First-principles data

When the (11-20) surface plane of GaRbSbH in P3m1 (4.4 Å thick film) is calculated with r2SCAN+D4, the ionisation energy is 3.99 eV.